DFT results

| compound | case | theory | remark | isotropic ¹¹⁹Sn hyperfine coupling a [MHz] | axial ¹¹⁹Sn hyperfine coupling b (A∥ = a + 2b) [MHz] |
|---|---|---|---|---|---|
| tetragonal rutile SnO₂ | complex formed by a Sn vacancy and Nb on the Sn site, charge -2, spin 1/2, about C1 symmetry, nucleus: Sn with 6 O at 1.93 to 2.12 Å, 2.1 Å from the atom with the most spin | DD-PBE0 on HSE06 geometries | the isotropic part lacks core polarization | 152 | 5.98 |